DFT results

With RPBE on r²SCAN geometries, we obtain for Pt migration by the vacancy mechanism in NbB2 (P6/mmm) (on Nb's site, paired with a vacancy of Nb) (remark: the same calculation in r2SCAN missed its lab check) a Q at fixed vacancy concentration of 4.35 eV.